Computed values

At the PET-OMAD-S (machine-learned potential) level, HfAuAl (space group F-43m) (+1% biaxial strain in the (001) plane) shows a volume of 20 Å³/atom. According to HSE12s, Sc2Ni2Si (space group Immm) has an elastic Debye temperature of 400.7 K. According to PBEsol, Co2FeSn3 (space group Cmmm) (remark: not the ground state) has a density of 8.833 g/cm³, a mean distance to the nearest neighbour of 2.596 Å, a lattice constant a of 5.248 Å, a lattice constant b of 8.981 Å, a lattice constant c of 4.227 Å and a mean distance from the Co site to its 10 nearest neighbours of 2.603 Å. At the r2SCAN level, In2ZnLa3 (space group P4/mmm) ((001) biaxial strain, ε = +1.5%) shows a lowest optical phonon at the zone centre (negative if imaginary) of 58.58 cm⁻¹. At the PET-OMAD-S (machine-learned potential) level, Sn2Si3 (space group Imm2) (under an applied pressure of 6 GPa) shows a volume of 23 Å³/atom. At the r2SCAN level, HgTi (space group P4/nmm) shows a density of 10.86 g/cm³, a mean distance to the nearest neighbour of 2.894 Å, a lattice constant a of 2.947 Å, a lattice constant c of 8.754 Å and a mean distance from the Hg site to its 12 nearest neighbours of 3.062 Å. According to MACE-MPA-0 (machine-learned potential), MgCuZn2 (space group Cmmm) has a lowest optical phonon at the zone centre (negative if imaginary) of 92.77 cm⁻¹. According to SevenNet-l3i5 (machine-learned potential), LHO pyrochlore has a volume of 14 Å³/atom. At the r2SCAN+rVV10 level, Fe4Mo (space group Fmmm) shows a volume of 12 Å³/atom. At the r2SCAN level, BiCs2F6 (space group P-3m1) shows a calculated band gap of 0.0 eV. According to r2SCAN+D3(BJ), Cr2CP2 (space group C2/m) (lattice parameters set to V2CP2 values) has a calculated band gap of 0.0 eV. According to r2SCAN, CsRbTe (space group P4/nmm) (-3% biaxial strain in the (001) plane) has an energy relative to the unstrained cell of 6.156 meV/atom and a mean in-plane stress, positive in tension of -0.597 GPa. According to PET-OMat-S (machine-learned potential), LuCsSeTe (space group R3m) has a bulk modulus of 31 GPa. At the r2SCAN level, RuLaSr2O6 (space group P-1) (remark: not the ground state) shows a lowest optical phonon at the zone centre (negative if imaginary) of 74.87 cm⁻¹. According to r2SCAN+D3(BJ), Hf3S2Se3Te (space group P3m1) ((0001) biaxial strain, ε = -0.8%) (remark: without LO-TO splitting) has a top optical phonon of 309 cm-1. At the vdW-DF-C09 level, HgSb2S4 (space group C2/m) shows a calculated band gap of 0.6 eV. At the HSE06 level, LaSn2 (space group P-3m1) (on the lattice of SrSn2) shows a density of states within about 0.2 eV of the Fermi level of 0.919 states/eV per atom and a mean Fermi velocity of 4.979 10⁵ m/s. According to PBEsol, Sn3InLu2O6 (space group C2/m) ((010) biaxial strain, ε = -2%) (remark: doubtful) has an energy relative to the unstrained cell of 9.339 meV/atom. According to Stillinger-Weber (force field), ZnCd2S2Te (space group Imm2) has a volume of 26 Å³/atom. At the PBEsol+D3(BJ) level, Hg3MgS2Te2 (space group R3m) ((0001) biaxial strain, ε = +2%) shows a calculated band gap of 0.0 eV. According to LDA, CdLi2Cl2Br2 (space group Cmmm) (remark: doubtful: it includes the strain energy of another functional's geometry) has an energy of formation of -1.6 eV/atom. At the HSE06 level, BP (boron monophosphide) (space group R-3m) (remark: doubtful: it includes the strain energy of another functional's geometry) shows an energy relative to the zinc blende structure of 110.0 meV/atom. According to PBEsol, Ga4Pt3La (space group P4/mmm) has a density of states within about 0.2 eV of the Fermi level of 0.468 states/eV per atom. At the LDA level, wurtzite beryllium telluride (space group P63mc) shows a calculated band gap of 2.2 eV. Measurements on BeTe (F-43m) find a band gap of 2.8 eV (indirect).